Calculated properties

| compound | space group | system | method | result |
|---|---|---|---|---|
| corundum-type V2O3 | R-3c | +1.6% uniaxial strain along [0001] | r²SCAN | softest optical mode frequency at q = 0 (negative if unstable) 179.0 cm⁻¹ |
| Hf₂Ti₄CN₅ | P3m1 | - | PBEsol | softest optical mode frequency at q = 0 (negative if unstable) 96.02 cm⁻¹; ab-plane electron-phonon resistivity at room temperature 20.43 μΩ-cm; c-axis ρ_e-ph at room temperature 24.31 μΩ-cm; λ_ep 0.644; electronic mean free path ℓ at room temperature 4.557 nm |